[LAK on r2SCAN geometries] amorphous InGaZnO4 (cooled at 3 K/ps), Ga atom (bonded to 4 O at 1.82 to 1.94 Å), defect-free, quenched sample 1 (remark: such values missed their lab check; a learned potential made the glass): quadrupole coupling C_Q of ⁷¹Ga = 19.2 MHz